{"compound": "calcium hexaboride (CaB6)", "space_group": "Pm-3m", "system": "(110) facet, 5.9 Å thick", "method": "rSCAN", "remark": "doubtful: it includes the strain energy of another functional's geometry", "surface energy per unit area [J/m^2]": 3.1}
{"compound": "Ba2SrPbO", "space_group": "P4/mmm", "system": "Zr substituting for Sr, under +3.6% of biaxial strain in the (001) plane, 25% Zr", "method": "PBE0", "remark": "doubtful: differences from other cells or methods may come from unequal k-meshes, smearings or other settings", "total magnetic moment per cell [μ_B]": 2, "largest on-site spin moment [μ_B]": 0.771}
{"compound": "Cd4S2SeTe", "space_group": "P3m1", "system": "Cd-site Au (next to 1 S and 3 Se), site fraction 1/16", "method": "DFT (PBE)", "remark": "doubtful: it includes the strain energy of another functional's geometry", "substitution energy [eV]": 1.9}
{"compound": "NiAs-type ZrTe", "space_group": "P63/mmc", "system": "(11-20) surface, 7.4 Å film", "method": "DFT-LDA", "remark": "doubtful: it includes the strain energy of another functional's geometry", "surface energy per unit area [J/m^2]": 1.2}